Computed values

compound  symmetry  method  result  experiment
Sn3HgSbP  No. 11  r2SCAN+rVV10  imaginary dielectric function ε2 (interband only) at 0.5 eV 54; imaginary dielectric function ε2 (interband only) at 0.75 eV 52; imaginary dielectric function ε2 (interband only) at 1 eV 50; imaginary dielectric function ε2 (interband only) at 1.25 eV 47; imaginary dielectric function ε2 (interband only) at 1.5 eV 44; imaginary dielectric function ε2 (interband only) at 2 eV 34  -
In2Ga17 intermetallic  No. 166  r2SCAN  bare conduction-electron plasma energy Ep 6.68 eV; position of the lowest plasmon resonance 13.27 eV; plasmonic figure of merit −ε′/ε″ at 633 nm 2.1; fraction of incident sunlight absorbed by an opaque specimen 11 %; T_lum (film thickness 10 nm) 10 %; spectral width of the hyperbolic regime 0.00 eV  -
MoO3 (molybdenum oxide)  No. 191  r2SCAN shifted to the HSE06 gap  n(E ⊥ c) at 589 nm 3.78; refractive index along the c axis at 589 nm 4.46  MoO3 (Pnma): refractive index = 2.3
BaCd(SeO4)2  R-3  r2SCAN shifted to the HSE06 gap  n(E ⊥ c) at 589 nm 1.81; refractive index along the c axis at 589 nm 1.77  -
Sr3CoPtO6 (strontium cobalt platinum oxide)  No. 15  HSE06  computed lowest direct bandgap 4.18 eV; computed energy gap including spin-orbit interaction 4.00 eV  -
Pd12In3Sn intermetallic  No. 123  r2SCAN  Pd 4d partial density of states at the Fermi level per eV per Pd atom 0.69; In 5s partial density of states at the Fermi level per eV per In atom 0.19; In 5p partial density of states at the Fermi level per eV per In atom 0.16; Sn 5s partial density of states at the Fermi level per eV per Sn atom 0.15; Sn 5p partial density of states at the Fermi level per eV per Sn atom 0.21  -
LaPt2GaSi (lanthanum platinum gallium silicide)  No. 129  r2SCAN  elastic constant C11 209 GPa; elastic constant C12 88.1 GPa; elastic constant C13 121 GPa; elastic constant C33 201 GPa; elastic constant C44 62.3 GPa; elastic constant C66 14.6 GPa  -
LaAu3Zn4  P4/mmm  r2SCAN  plasma frequency ωp 5.60 eV; Fermi velocity vF (rms) 7.29 ×10⁵ m/s; electrical resistivity times electron MFP 12.0 ×10⁻¹⁶ Ω m²; minimum plasma energy ħω_p 4.63 eV; largest principal plasma frequency 6.03 eV; ρλ product along the best axis 10.1 ×10⁻¹⁶ Ω m²  -